Simulation summary

An O atom (bonded to 2 In and 2 Zn; 3.51 Å from the defect) at an O vacancy (charge 0; the missing O was bonded to 1 In, 1 Ga and 1 Zn; nearest metals Ga at 1.6 Å, Zn at 1.8 Å, In at 2.0 Å, Zn at 3.4 Å and Ga at 3.5 Å) in amorphous In-Ga-Zn oxide (In:Ga:Zn = 1:2:1) was studied in r2SCAN (remark: such values missed their lab check; a learned potential made the glass), where its ¹⁷O C_Q equals -1.68 MHz and its quadrupolar asymmetry parameter η_Q equals 0.69. Within rev-vdW-DF2//r2SCAN+rVV10, the reaction SiH4 → SiH3* + H* (dissociative adsorption) on bare Cu(111) surface (0.88 nm² surface cell) (remark: r2SCAN+rVV10 missed its lab check on barriers) is found to have an energy barrier measured from the adsorbed state of 0.02 eV, a saddle-point energy relative to the separated reactants of -0.19 eV, a reverse barrier of 0.49 eV and a maximum uphill energy along the reaction pathway, from any state to any later one of 0.02 eV. Within r2SCAN+rVV10, w-AlN ((0001)-oriented film at +1% epitaxial strain, biaxial, uniform switching through the hexagonal layered (h-BN-type) phase) (remark: this method missed its lab check; real films switch at far lower fields) is found to have an intrinsic E_c from the steepest slope of the path (forward) of 35.4 MV/cm and an E_c (intrinsic, max. path slope, backward) of 35.5 MV/cm. An In atom (neighbours O at 2.09, 2.14, 2.14, 2.18, 2.34 and 2.48 Å; nearest metal Zn at 2.98 Å) in In-Zn-O in the amorphous phase (In:Zn at. ratio 1:1) (quenched, defect-free, sample ID 2) was studied in LAK ΔSCF on r2SCAN geometries (remark: not checked against measurements; a learned potential made the glass), where its ΔBE(In 3d) relative to the In mean in the defect-free film equals -0.23 eV.